Simulation summary

HSE06 hybrid DFT gives Pb4Te3S (Pm-3m) (remark: doubtful: it includes the strain energy of another functional's geometry) an E_mix (ref. PbS and PbTe, both Fm-3m) of 63.84 meV atom⁻¹.
HSE06 hybrid DFT predicts that cubic Pb4TeS3 (Pm-3m, cubic) (remark: doubtful: it includes the strain energy of another functional's geometry) has an E_mix (ref. PbS and PbTe, both Fm-3m) of 76.39 meV atom⁻¹.